Calculated properties

Task: estimate the LDA against the same structure relaxed again result for D03 triiron aluminide (compare: structure).
Answer: energy in LDA above the lower structure in its try's report 9 meV per atom